formula & symmetry & case & functional & remark & result & measured \\
\hline
CaAg3Ga2 & Cmmm & +2% biaxial strain in the (001) plane, other dimensions held & hybrid DFT (HSE06) & - & density of states within about 0.2 eV of the Fermi energy 0.290 states/eV per atom; mean in-plane stress σ$_∥$ (positive = tensile) 2.645 GPa & - \\
BaBi2Te4 & R-3m & - & DFT (LDA) & - & harmonic mean of the directional hole effective masses 0.161 mₑ; isotropic shear modulus μ (Hill approximation) 22.58 GPa; E$_{VRH}$ 57.50 GPa; C$_{11}$ 72.89 GPa; C$_{12}$ 20.43 GPa & - \\
2H-GaS & - & +3.38% shear strain between [1-100] and [11-20] & PBE0-1/3 & - & calculated band gap 3.56 eV & unstrained GaS (P63/mmc): band gap = 2.5 eV \\
Co2Zn2Si & P-3m1 & on the lattice of Co2Al2Si & WC & - & density of states within about 0.2 eV of the Fermi energy 0.575 states/eV per atom & - \\
MgRuGa & Pmmm & +2.4% biaxial strain in the (100) plane, other dimensions held & HISS & - & lowest ω$_{opt}$(Γ) (< 0 if imaginary) 142.6 cm⁻¹ & - \\
Cu$_4$Zn$_2$Al & I4/mmm & - & hybrid DFT (HSE06) & doubtful: it includes the strain energy of another functional's geometry & enthalpy of formation -0.02 eV per atom & - \\
GaAl$_4$P$_5$ & Imm2 & - & PET-MAD-S 1.6 (machine-learned potential) & - & isotropic shear modulus μ (Hill approximation) 47.99 GPa; E$_{VRH}$ 119.9 GPa; ν (Hill average) 0.249; estimated Vickers hardness (empirical correlation) 7.246 GPa; polycrystalline longitudinal sound velocity 7.300 km/s; transverse acoustic velocity v$_T$ in polycrystalline form 4.218 km/s & - \\
ScTi$_2$Zn$_6$ & P6/mmm & on the lattice of ScZr2Zn6 & hybrid DFT (HSE06) & - & density of states within about 0.2 eV of the Fermi energy 0.515 states/eV per atom & - \\
Mo3WO12 & P4 & - & DFT-PBEsol & - & enthalpy of formation -2.02 eV per atom & - \\
WRu$_3$Al$_2$ & P4/mmm & -2% biaxial strain in the (100) plane & r2SCAN+SOC & - & V/N 13.6 Å3/atom & - \\
CdHgSeTe & Pm & -0.8% uniaxial strain along [001] & DFT-PBEsol & - & E$_{strained}$ − E$_{unstrained}$ 0.227 meV per atom; uniaxial stress (tension positive) -0.294 GPa & - \\
TiNbRu3Ga & Amm2 & +3% uniaxial strain along [001] & hybrid DFT (HSE06) & - & V/N 14.6 Å3/atom & - \\